Simulation summary

Compound, Symmetry, Theory, Result
titanium monoantimonide, P6_3/mmc, "PBEsol+DMFT at 600 K with a fixed double counting, paramagnetic", "Eg (DMFT, paramagnetic) 0.0 eV; DMFT mass enhancement 1.30; Sommerfeld constant per formula unit calculated within DMFT 3.8 mJ/(mol K²); highest DMFT-calculated instantaneous local moment along the quantization axis 1.68 Bohr magnetons; largest long-lived local moment along one axis in paramagnetic DMFT 0.20 Bohr magnetons"
TlSr2YCu2O7, P4/mmm, r2SCAN, bulk modulus B 131 GPa
HgZn3Te4, Pmn2_1, r2SCAN, magnetization M 0.00 μB/atom
LiBaN, Pnma, r2SCAN, mean atomic volume 18.6 Å3/atom
chalcopyrite magnesium germanium arsenide, -, r2SCAN, mass density 4.16 g/cc; formation energy with respect to competing phases 8 meV atom⁻¹; cohesive energy 3.19 eV/atom
pyrochlore lutetium stannate, -, r2SCAN, mean atomic volume 12.4 Å3/atom
CuZrTiS4, Imma, r2SCAN, mass density 4.13 g/cc; formation energy with respect to competing phases 5 meV atom⁻¹; cohesive energy 5.17 eV/atom; Fermi-level density of states 0.44 per eV per atom
V5Al2C3, R-3m, r2SCAN, magnetization M 0.00 μB/atom